monoclinic NaAg₂Tl₃S₆ (C2/m) by HSE06 (remark: doubtful: the reference from which the result counts may be unsound) => mixing energy relative to AgTlS₂ and NaTlS₂ in the R3̄m structure 1.083 meV atom⁻¹